{"formula": "Ga2SeSTe", "sg": "#9", "xc": "mTASK", "calculated min. direct gap [eV]": 3.174}
{"formula": "Hg2SnSiAs4", "sg": "Ama2", "xc": "PBEsol", "formation energy [eV/atom]": 0.09}
{"formula": "ordered InGaSn0.5Ge0.5Se3", "sg": "#38", "case": "+2.25% equibiaxial strain in (001), other strain components zero", "xc": "PBEsol", "density of states within about 0.4 eV of the Fermi energy [states/eV per atom]": 0.404, "mean in-plane normal stress in the tension-positive convention [GPa]": 2.816}
{"formula": "CuO2F", "sg": "#20", "case": "-3% equibiaxial strain in (001), other strain components zero", "xc": "vdW-DF-C09", "density of states within about 0.2 eV of the Fermi energy [states/eV per atom]": 0.218, "strain energy Es [meV/atom]": 13.27, "mean in-plane normal stress in the tension-positive convention [GPa]": -7.657}
{"formula": "Au2In2SnSb", "sg": "#160", "xc": "MACE-MPA-0 (machine-learned potential)", "arithmetic mean of the Voigt and Reuss shear moduli [GPa]": 11.38, "Young's modulus (Voigt–Reuss–Hill average) [GPa]": 32.10, "c11 [GPa]": 70.91, "c12 [GPa]": 48.54, "c13 [GPa]": 54.66, "c33 [GPa]": 78.96}
{"formula": "ordered Ta0.75Nb0.25Ru", "sg": "#139", "xc": "PBEsol", "density of states within about 0.2 eV of the Fermi energy [states/eV per atom]": 0.805}
{"formula": "WTiMo2Te8", "sg": "#44", "case": "-1.2% strain applied along the [010] axis", "xc": "r²SCAN+rVV10", "density of states within about 0.4 eV of the Fermi energy [states/eV per atom]": 0.372, "strain energy Es [meV/atom]": 0.588, "uniaxial stress σ (positive in tension) [GPa]": -0.458}
{"formula": "Hg3STe2", "sg": "#156", "xc": "PET-OMAD-S (machine-learned potential)", "volume [Å^3/atom]": 31.5}
{"formula": "L12 TiPt3", "case": "-0.5% strain applied along the [001] axis", "xc": "HSE06", "calculated bandgap energy [eV]": 0.00}
{"formula": "ZrAgGa", "sg": "#189", "xc": "PET-MAD-S 1.6 (machine-learned potential)", "formation energy [eV/atom]": -0.26}
{"formula": "Ru3Co2Ag5", "sg": "R-3m", "xc": "PBEsol+DMFT", "calculated bandgap energy [eV]": 0.00}
{"formula": "CdI2-type SiS2", "sg": "#164", "xc": "DD-RSH-CAM", "calculated min. direct gap [eV]": 3.146}